r²SCAN predicts that the 121Sb Mössbauer spectrum of lanthanum rhodium copper antimonide La2Rh4CuSb3 (#115) has a mean isomer shift against InSb of 2.08 mm/s.

r2SCAN+rVV10 predicts that the 121Sb Mössbauer spectrum of strontium platinum antimonide Sr3Pt2Sb3 (#63) has a mean isomer shift against InSb of 0.77 mm/s.

r2SCAN+rVV10 gives the 121Sb Mössbauer spectrum of Sr8Sb5Br (#82) a mean isomer shift against InSb of 1.48 mm/s.

r2SCAN+rVV10 gives the 121Sb Mössbauer spectrum of ordered Rb0.5K1.5AgSb (#6) a mean isomer shift against InSb of 1.11 mm/s.